Computed values

Task: estimate the PBEsol ΔSCF on r²SCAN+rVV10 geometries result for an N atom (in H7NSi3; bonded to 3 Si, and to W of the surface) of reacted trisilylamine (split into H8NSi3 (on W) and H (on W)) on pristine tungsten (110) substrate (coverage 0.88 × 10¹⁴ cm⁻²) (remark: not checked against measurements; other products may be lower).
Answer: shift in N 1s core ionisation energy (binding energy plus adsorbate-free surface work function) relative to nitrogen attached to 3 Si in SiH<sub>3</sub>(NSi<sub>2</sub>H<sub>6</sub>) gas -1.51 eV

Q: What does HSE06 on r²SCAN geometries give for an H atom (neighbours Zn at 1.83 Å (which has 4 O), In at 1.90 Å (5 O); nearest O at 2.44 and 2.60 Å) at interstitial H (charge -1; as H on metal; nearest metals Zn at 1.8 Å, In at 1.9 Å, Zn at 2.7 Å, Ga at 2.7 Å and In at 2.8 Å) in low-density amorphous structure of InGaZnO<sub>4</sub> at 5.24 grams per cubic centimetre (remark: such values missed their lab check, which had only other elements; a learned potential made the glass; usually not the lowest form at this charge; includes a lasting rearrangement of the glass; the sign means little, as η is near 1)?
A: The C_Q(²H) is -0.030 MHz and the η (EFG) is 0.95.

Task: estimate the ωB97X-D3(BJ) result for the gas-phase reaction of IrF<sub>6</sub> with CH<sub>3</sub>CH(CH<sub>3</sub>)OH to form Ir(CH<sub>3</sub>CH(CH<sub>3</sub>)O)F<sub>5</sub> by proton transfer and HF elimination.
Answer: Ir-O bond length in the first product (bond formed by the reaction) 1.84 Å, MBO of the newly formed Ir–O bond in product 1 1.16, charge on Ir in the first product from Hirshfeld population analysis 0.80 e, H-F distance (new bond, second product) 0.93 Å and Mayer bond order (MBO) of the newly formed H–F bond in the second product 0.97

Task: estimate the rev-vdW-DF2 result for N in place of one Nb atom in the top plane of the Nb(110) surface (N relaxes off the site).
Answer: N height above the topmost atoms of the clean surface -0.87 Å, N displacement from the ideal lattice site 1.36 Å, minimum N–Nb interatomic distance 2.10 Å, Bader charge on N -1.52 e and maximum relaxation distance of any host atom 0.30 Å

Q: What does HSE06 ΔSCF give for an O atom (bonded to 1 C at 1.44 Å and 1 Si at 1.63 Å with an angle of 133°; 0.7 Å into the amorphous SiO2 from the interface at the C face (000-1) of 4H-SiC) in a stack of SiO<sub>2</sub>/4H-SiC structure (polar faces) after nitridation (remark: atoms' shifts narrowly missed their lab check; one small model of the interface)?
A: The O 1s CLS vs. mean BE inside a-SiO<sub>2</sub> is -0.31 eV.

Task: estimate the ωB97M-V//ωB97X-D3(BJ) result for the gas-phase dissociation NiCl2(py)⁺ → NiCl2 + pyridine⁺ (py: pyridine) (remark: not checked against measurements; a ground state's spin is unsure; spin-contaminated).
Answer: ΔE of dissociation at 0 K 0.99 eV

Q: What does HISS give for a substitutional K impurity at the Ga site (KGa) in wurtzite gallium mononitride (P6<sub>3</sub>mc) (spin magnetic moments of 1 and 0 μB in charge states -1 and -2, respectively) (remark: such values missed their lab check)?
A: The emission FWHM at 0 K for electron capture in charge state -1 is 0.44 eV and the emission FWHM at 0 K for hole capture in charge state -2 is 0.42 eV.

Task: estimate the r²SCAN+rVV10 result for the reaction O-H* + SiMe3(NMe2) → O-SiMe3* + HNMe2 (first ligand exchange) on silicon (100)-(2×1) surface passivated with one OH and one H per dimer, OH groups in a line on one side of the dimer row (surface supercell of 1.18 nm²).
Answer: TS distance between the H and N atoms that become bonded 1.03 Å, TS distance between the Si and O atoms that become bonded 2.25 Å, TS bond length of the O–H bond that is cleaved 1.76 Å, TS bond length of the Si–N bond that is cleaved 1.92 Å and lower bound on the imaginary vibrational wavenumber of the transition state 109 cm⁻¹

Q: What does scalar-relativistic LDA give for an isolated neutral Ge–In atom pair (lowest state found, E(AB) − E(A) − E(B)) (remark: not checked against measurements)?
A: The interaction energy at a separation of 0.3 Å is 9559.9 eV, the interaction energy at a separation of 0.35 Å is 6413.6 eV, the interaction energy at a separation of 0.4 Å is 4517.0 eV, the interaction energy at a separation of 0.5 Å is 2285.5 eV, the interaction energy at a separation of 0.6 Å is 1244.3 eV and the interaction energy at a separation of 0.7 Å is 736.5 eV.

Q: What does r²SCAN+rVV10 give for a single Ru adatom on the Cu(100) surface alloy with 25 at.% Pt in the outermost layer (remark: not checked against measurements; the adatom is metastable, as it's lower once it enters or rearranges the surface; a lower route may have been missed; the added element's arrangement is assumed)?
A: The surface exchange barrier is 0.897 eV.

Q: What does LAK on r²SCAN geometries give for an O atom (bonded to 2 In and 2 Zn; 3.36 Å from the defect) at an O vacancy holding one H (charge +1; as H on metal; the missing O was bonded to 3 In and 1 Zn; nearest metals Zn at 1.6 Å, In at 2.1 Å, In at 2.6 Å, Zn at 3.0 Å and In at 3.0 Å) in amorphous In-Ga-Zn oxide (In:Ga:Zn = 5:1:3) (remark: such values missed their lab check; a learned potential made the glass)?
A: The ¹⁷O NMR quadrupolar coupling parameter C_Q is 1.27 MHz.

Task: estimate the optB88-vdW on rev-vdW-DF2 geometries result for an ordered monolayer of the phosphonic acid C8H19O3P (R-PO(OH)2 → RPO3* + H2, R = octyl) on pristine (111) facet of Au (remark: this kind of calculation missed its lab check; without the herringbone reconstruction).
Answer: most stable coverage by energy per molecule (among 3.43, 3.92 and 4.58) 3.92 molecules/nm²